Q: What does HISS give for In1 Ir2 Ti1 (I4/mmm, #139)?
A: The calculated band gap is 0.00 eV.